First-principles data

| crystal | symmetry | system | functional | surface formation energy [J m-2] |
|---|---|---|---|---|
| MgCuAl2 | Cmcm | (001) surface, 10.7 Å film | PET-MAD-S 1.6 (machine-learned potential) | 1.56 |